Simulation summary

## ZnTe in F-43m, in tension along [110], other stresses relaxed
r2SCAN results
interatomic distance of the most elongated Zn-Te neighbor pair at 12.5% strain in tension: 2.770 Å
interatomic distance of the most elongated Zn-Te neighbor pair at 15% strain in tension: 2.801 Å
interatomic distance of the most elongated Zn-Te neighbor pair at 17.5% strain in tension: 2.833 Å
interatomic distance of the most elongated Zn-Te neighbor pair at 20% strain in tension: 2.865 Å
interatomic distance of the most elongated Zn-Te neighbor pair at 22.5% strain in tension: 2.898 Å
interatomic distance of the most elongated Zn-Te neighbor pair at 25% strain in tension: 2.932 Å